At the HSE06 (partly with r²SCAN force constants) + T-matrix and Boltzmann transport level, Ir on C's site in 4H-SiC (P63mc) (4H polytype, quasi-cubic (k) C site, charge -1, Ir relaxed off the site, no free-carrier scattering, 1e20 defects/cm³) (remark: the same calculation in r2SCAN missed its lab check on dopants that give free carriers; the defect's scattering is probably a little low; from a small supercell, whose images affect the defect strongly) shows a mean inverse phonon lifetime at 2 THz from defect-induced force-constant changes alone of 0.23 ns⁻¹, a mean inverse phonon lifetime at 3 THz from defect-induced force-constant changes alone of 1.3 ns⁻¹, a mean inverse phonon lifetime at 4 THz from defect-induced force-constant changes alone of 5.0 ns⁻¹, a mean inverse phonon lifetime at 6 THz from defect-induced force-constant changes alone of 47 ns⁻¹, a mean inverse phonon lifetime at 8 THz from defect-induced force-constant changes alone of 140 ns⁻¹ and a mean inverse phonon lifetime at 12 THz from defect-induced force-constant changes alone of 100 ns⁻¹. At the harmonic transition-state theory on RPBE//rev-vdW-DF2 level, the elementary step Rh(CH3)(PF3)2* + * → Rh(PF3)2* + CH3* on Rh(100) (remark: a bond is so stretched that an adsorbate may be little more than its pieces; the barrier may be far too high, as the path may not begin at the reactant's lowest pose) shows a log10 of the forward rate coefficient in s⁻¹ at 200 °C of 9.7, a log10 of the forward rate coefficient in s⁻¹ at 300 °C of 10.3 and a log10 of the forward rate coefficient in s⁻¹ at 400 °C of 10.6. At the rev-vdW-DF2 level, the reaction Si2H6* → 2 SiH3* on Si-terminated IrSi(011) (axes b < a < c) precovered with 2.5 CH2CHCH2 per nm² (1.57 nm² cell) (remark: this method missed its lab check on clean surfaces' barriers; the path may rise further; only an estimate, as no saddle converged) shows a reverse reaction barrier with respect to separately adsorbed products of 3.22 eV. According to HISS, an S vacancy near the interface of amorphous HfO2 on monolayer WS2 (1.5 Å into the monolayer WS2 from interface 2, total charge +1, reaction: H in the S vacancy → the vacancy + H on a nearby anion) (remark: one path at one site in one model; the products have a lower arrangement; not checked against measurements) has an energy of the transition state relative to the final state of 2.79 eV and a ΔE = E_final − E_initial of -0.83 eV. At the rev-vdW-DF2//r²SCAN+rVV10 level, the reaction H2S(g) → S(surface) + H2(g) on clean Al(100) surface after uptake of 9.4 S atoms/nm² (simulation cell with a 1.27 nm² cross-section parallel to the surface) (remark: r2SCAN+rVV10 missed its lab check; a rebuilt layer, which a real surface needn't reach) shows a ΔE_r averaged over coverage from 0 to this value of -1.76 eV. At the r²SCAN+rVV10 on rescaled PBEsol geometries level, the step along [1-10] on the (110) surface of MoSi2 (C11b structure, unreconstructed single-layer step on the vicinal (3 3 -2) surface, 11.7 Å terraces, second-lowest-energy edge termination (PBEsol, midway chemical potentials), least-coordinated atom Si with 5 neighbours, stoichiometric) (remark: such dipoles came out smaller than the few measured ones) shows a dipole moment per step-edge period μ_step (positive for a work function decrease) of -0.317 D. At the r²SCAN+rVV10 level, the perovskite phase of KNbO3 (Cm-symmetry film with +2% equibiaxial strain in the (111) plane) (remark: not checked against measurements) shows an effective number of neighbours coordinating niobium of 5, a maximum Nb displacement from the ideal position of 0.22 Å and a maximum O displacement from the ideal position of 0.02 Å. According to DFT (PBEsol), a substitutional tellurium atom in Si (neutral charge state) (remark: rough, as its electronic state depends on the k-points; sensitive to a small gap between the defect's levels) has a force constant k of the Te–Si stretch (4 nearest Si atoms) of 3.6 eV/Å².